Simulation summary

binary-encounter-Bethe (BEB) theory on G0W0 levels//ωB97X-D3(BJ) gives gaseous Cu(Me-amd)2 (name: bis(N,N'-dimethylacetamidinato)copper) (remark: not checked against measurements) a total cross section for ionization by electron impact at 50 eV of 33.4 Å², a total cross section for ionization by electron impact at 70 eV of 35.7 Å², a total cross section for ionization by electron impact at 100 eV of 35.2 Å², a total cross section for ionization by electron impact at 200 eV of 28.9 Å², a total cross section for ionization by electron impact at 500 eV of 17.6 Å² and a total cross section for ionization by electron impact at 1000 eV of 10.9 Å².
binary-encounter-Bethe (BEB) theory on G0W0 levels//ωB97X-D3(BJ) gives gaseous Mo(C2H4)(CO)2 (name: dicarbonyl(ethylene)molybdenum) (remark: not checked against measurements) a total cross section for ionization by electron impact at 50 eV of 18.5 Å², a total cross section for ionization by electron impact at 70 eV of 19.5 Å², a total cross section for ionization by electron impact at 100 eV of 19.0 Å², a total cross section for ionization by electron impact at 200 eV of 15.2 Å², a total cross section for ionization by electron impact at 500 eV of 9.06 Å² and a total cross section for ionization by electron impact at 1000 eV of 5.52 Å².
binary-encounter-Bethe (BEB) theory on Hartree-Fock orbitals with an ωB97M-V threshold predicts that gaseous SbH(tBu)2 (name: bis(tert-butyl)hydridoantimony) (remark: not checked against measurements) has a total cross section for ionization by electron impact at 50 eV of 25.1 Å², a total cross section for ionization by electron impact at 70 eV of 26.2 Å², a total cross section for ionization by electron impact at 100 eV of 25.2 Å², a total cross section for ionization by electron impact at 200 eV of 19.6 Å², a total cross section for ionization by electron impact at 500 eV of 11.3 Å² and a total cross section for ionization by electron impact at 1000 eV of 6.79 Å².
binary-encounter-Bethe (BEB) theory on Hartree-Fock orbitals with an ωB97M-V threshold gives gaseous LaH(iPr)2 (name: hydridodiisopropyllanthanum) (remark: not checked against measurements) a total cross section for ionization by electron impact at 50 eV of 22.5 Å², a total cross section for ionization by electron impact at 70 eV of 23.3 Å², a total cross section for ionization by electron impact at 100 eV of 22.3 Å², a total cross section for ionization by electron impact at 200 eV of 17.3 Å², a total cross section for ionization by electron impact at 500 eV of 9.93 Å² and a total cross section for ionization by electron impact at 1000 eV of 5.97 Å².